At the harmonic transition-state theory on optB88-vdW//rev-vdW-DF2 level, the reaction (CH3)3CNH2* → (CH3)3CNH* + H* on Mo(110) precovered with 2.3 (Cp) per nm² (1.75 nm² cell) (remark: the same calculation in rev-vdW-DF2 missed its lab check on clean surfaces' barriers; any barrier to entering the layer is left out; may be too fast, as any rise to the separated fragments isn't counted) shows a log₁₀ of the reaction probability per gas-surface collision at 300 °C, without blocking by the layer of -0.4.